DFT-PBE run on Cu3NF3 (Pm-3m) finished: density of states within about 0.2 eV of the Fermi level = 0.669 states/eV per atom